Calculated properties

1. Ge4Mn6Sn2Y (P-6m2, #187): GGA-PBE theoretical density 7.687 g/cm^3, mean nearest-neighbour (NN) spacing 2.654 Å, lattice parameter a 5.261 Å, lattice constant c 8.531 Å, mean Sn–neighbor distance (6 nearest neighbors) 2.618 Å, mean Ge–neighbor distance (6 nearest neighbors) 2.677 Å
2. ZrV (Pm-3m): GGA-PBE theoretical density 6.309 g/cm^3, mean nearest-neighbour (NN) spacing 2.897 Å, mean V–neighbor distance (8 nearest neighbors) 2.897 Å, mean Zr–neighbor distance (8 nearest neighbors) 2.897 Å
3. orthorhombic Y$_3$Ag$_2$AuMg$_3$ (Amm2, #38): r²SCAN theoretical density 6.015 g/cm^3, mean nearest-neighbour (NN) spacing 2.886 Å, lattice parameter a 4.567 Å, lattice parameter b 13.03 Å, lattice constant c 6.981 Å, mean Ag–neighbor distance (6 nearest neighbors) 2.948 Å
4. SnSiO4 (Fmmm): r²SCAN theoretical density 2.557 g/cm^3, mean nearest-neighbour (NN) spacing 1.707 Å, lattice parameter a 5.535 Å, lattice parameter b 13.24 Å, lattice constant c 14.94 Å, mean Sn–neighbor distance (4 nearest neighbors) 1.902 Å
5. rhombohedral Cd$_2$TiSnO$_6$ (R3, #146): GGA-PBEsol theoretical density 6.506 g/cm^3, mean nearest-neighbour (NN) spacing 2.025 Å, lattice parameter a 5.380 Å, lattice constant c 14.88 Å, mean Sn–neighbor distance (6 nearest neighbors) 2.084 Å, mean Ti–neighbor distance (6 nearest neighbors) 1.989 Å
6. tetragonal AgBiCrMoO$_8$ (I$\bar{4}$, #82): GGA-PBEsol theoretical density 6.452 g/cm^3, mean nearest-neighbour (NN) spacing 1.836 Å, lattice parameter a 5.138 Å, lattice constant c 11.56 Å, mean Cr–neighbor distance (4 nearest neighbors) 1.664 Å, mean Mo–neighbor distance (4 nearest neighbors) 1.772 Å
7. Hf2MoWFe8 (P3m1): GGA-PBEsol (remark: doubtful) theoretical density 12.05 g/cm^3, mean nearest-neighbour (NN) spacing 2.460 Å, lattice parameter a 4.706 Å, lattice constant c 7.786 Å, mean W–neighbor distance (16 nearest neighbors) 2.799 Å, mean Mo–neighbor distance (16 nearest neighbors) 2.801 Å
8. monoclinic SnSi$_2$GeO$_8$ (C2, #5): GGA-PBEsol theoretical density 3.386 g/cm^3, mean nearest-neighbour (NN) spacing 1.666 Å, lattice parameter a 7.138 Å, lattice parameter b 7.120 Å, lattice constant c 7.248 Å, β (conventional cell) 90.01 °
9. monoclinic LaYNb$_2$O$_8$ (C2, #5): LDA theoretical density 6.058 g/cm^3, mean nearest-neighbour (NN) spacing 1.937 Å, lattice parameter a 7.055 Å, lattice parameter b 11.00 Å, lattice constant c 5.057 Å, β (conventional cell) 130.9 °
10. tetragonal CoNi$_2$Fe (P4/mmm, #123): GGA-PBE theoretical density 8.686 g/cm^3, mean nearest-neighbour (NN) spacing 2.480 Å, lattice parameter a 3.507 Å, lattice constant c 3.608 Å, mean Ni–neighbor distance (12 nearest neighbors) 2.504 Å, mean Co–neighbor distance (12 nearest neighbors) 2.504 Å
11. Y4AsPSe3 (P-6m2): r²SCAN theoretical density 4.679 g/cm^3, mean nearest-neighbour (NN) spacing 2.820 Å, lattice parameter a 8.569 Å, lattice constant c 3.898 Å, mean As–neighbor distance (6 nearest neighbors) 3.247 Å, mean P–neighbor distance (6 nearest neighbors) 3.053 Å
12. orthorhombic Ge$_2$ZrTiO$_8$ (C222, #21): GGA-PBEsol theoretical density 4.858 g/cm^3, mean nearest-neighbour (NN) spacing 1.919 Å, lattice parameter a 5.313 Å, lattice parameter b 9.972 Å, lattice constant c 5.320 Å, mean Ge–neighbor distance (6 nearest neighbors) 1.914 Å
13. rhombohedral Lu$_3$InAl$_4$O$_{12}$ (R3, #146): r²SCAN theoretical density 7.754 g/cm^3, mean nearest-neighbour (NN) spacing 1.937 Å, lattice parameter a 5.204 Å, lattice constant c 25.74 Å, mean Lu–neighbor distance (6 nearest neighbors) 2.290 Å, mean In–neighbor distance (6 nearest neighbors) 2.238 Å
14. rhombohedral Cd$_2$AlCr$_3$S$_8$ (R$\bar{3}$m, #166): GGA-PBE theoretical density 4.012 g/cm^3, mean nearest-neighbour (NN) spacing 2.441 Å, lattice parameter a 7.314 Å, lattice constant c 17.80 Å, mean Cr–neighbor distance (6 nearest neighbors) 2.429 Å, mean Al–neighbor distance (6 nearest neighbors) 2.432 Å
15. ScYO3 (R3c): LDA theoretical density 4.900 g/cm^3, mean nearest-neighbour (NN) spacing 2.076 Å, lattice parameter a 5.500 Å, lattice constant c 14.12 Å, mean Y–neighbor distance (6 nearest neighbors) 2.267 Å [observed: ScYO3 (perovskite, Pnma): density = 4.931 g/cm³ (from unit-cell volume)]
16. SnGe2SiO8 (Pm): GGA-PBE theoretical density 5.829 g/cm^3, mean nearest-neighbour (NN) spacing 1.882 Å, lattice parameter a 4.492 Å, lattice parameter b 2.942 Å, lattice constant c 9.055 Å, β (conventional cell) 90.70 °
17. SnSi2O6 (C2): GGA-PBE theoretical density 3.357 g/cm^3, mean nearest-neighbour (NN) spacing 1.669 Å, lattice parameter a 9.363 Å, lattice parameter b 4.964 Å, lattice constant c 5.766 Å, β (conventional cell) 90.74 °
18. monoclinic In$_3$AlGa$_2$Zn$_3$O$_{12}$ (Cm, #8): GGA-PBEsol theoretical density 6.156 g/cm^3, mean nearest-neighbour (NN) spacing 1.964 Å, lattice parameter a 5.713 Å, lattice parameter b 9.894 Å, lattice constant c 8.790 Å, β (conventional cell) 102.5 °
19. triclinic TiNbS$_4$ (P$\bar{1}$, #2): PBE+D3(BJ) theoretical density 4.116 g/cm^3, mean nearest-neighbour (NN) spacing 2.425 Å, mean Nb–neighbor distance (6 nearest neighbors) 2.455 Å
20. rhombohedral Ba$_4$ZrO$_6$ (R$\bar{3}$c, #167): GGA-PBEsol theoretical density 6.167 g/cm^3, mean nearest-neighbour (NN) spacing 2.358 Å, lattice parameter a 10.34 Å, lattice constant c 12.86 Å, mean Zr–neighbor distance (6 nearest neighbors) 2.130 Å
21. monoclinic CsRb$_3$Se$_6$ (Cm, #8): GGA-PBEsol theoretical density 4.324 g/cm^3, mean nearest-neighbour (NN) spacing 2.818 Å, lattice parameter a 11.03 Å, lattice parameter b 7.697 Å, lattice constant c 7.809 Å, β (conventional cell) 90.71 °
22. monoclinic TiBr$_4$ (P2/c, #13): PBE+D3(BJ) theoretical density 4.165 g/cm^3, mean nearest-neighbour (NN) spacing 2.420 Å, lattice parameter a 6.468 Å, lattice parameter b 7.595 Å, lattice constant c 6.270 Å, β (conventional cell) 107.9 ° [observed: TiBr4 (β, Pa-3): density = 3.37 g/cm³ (298 K)]
23. monoclinic Hf$_5$ZrGa$_2$N$_2$ (Cm, #8): GGA-PBEsol theoretical density 11.86 g/cm^3, mean nearest-neighbour (NN) spacing 2.333 Å, lattice parameter a 11.22 Å, lattice parameter b 3.316 Å, lattice constant c 8.663 Å, β (conventional cell) 90.00 °
24. Y3InGa3AlN8 (Pm): GGA-PBE theoretical density 5.213 g/cm^3, mean nearest-neighbour (NN) spacing 2.029 Å, lattice parameter a 6.030 Å, lattice parameter b 3.479 Å, lattice constant c 11.08 Å, β (conventional cell) 90.22 °